Calculated properties

When monoclinic HgNb₂O₆ in C2/m is calculated with r2SCAN, the Hg 5d PDOS per atom integrated over occupied states is 9.8, the VBM-referenced center of mass of the occupied Hg 5d partial DOS is -4.95 eV, the Nb 4d PDOS per atom integrated over occupied states is 2.5, the VBM-referenced center of mass of the occupied Nb 4d partial DOS is -4.05 eV, the O 2p PDOS per atom integrated over occupied states is 4.9 and the VBM-referenced center of mass of the occupied O 2p partial DOS is -2.94 eV. When orthorhombic Sr₄Bi₂S in Cmce is calculated with r2SCAN+rVV10, the Bi 6s PDOS per atom integrated over occupied states is 1.8, the VBM-referenced center of mass of the occupied Bi 6s partial DOS is -9.61 eV, the Bi 6p PDOS per atom integrated over occupied states is 4.9, the VBM-referenced center of mass of the occupied Bi 6p partial DOS is -1.03 eV, the S 3p PDOS per atom integrated over occupied states is 5.4 and the VBM-referenced center of mass of the occupied S 3p partial DOS is -3.53 eV.